acid hydrolysis of the Si–Ge bond in the SiGe cluster model SiH(OH)2-GeH3 by aqueous H3O⁺ (3 further explicit waters, etchant at 1 mol/L, direct path with no adduct) was studied in ωB97M-V/SMD//B3LYP-D4 (remark: this method missed its lab check; probably too high, as the hydronium must stay beside the bond), where its ΔG of the reactant complex vs. separated reactants (25 °C) equals 31.1 kJ mol⁻¹, its first-step Gibbs energy barrier relative to the infinitely separated reactants (Si–O bond making, Si–Ge bond breaking and H transfer, 25 °C) equals 121.4 kJ mol⁻¹, its Gibbs free energy change from the separated reactants to the bond-cleaved intermediate bearing a new group on the central atom at 25 °C equals 97.6 kJ mol⁻¹, its Gibbs free energy of TS2 (2 H transfers) relative to the separated reactants at 25 °C equals 98.5 kJ mol⁻¹ and its relative Gibbs energy of the post-reaction complex (25 °C, separated reactants as zero) equals -56.0 kJ mol⁻¹.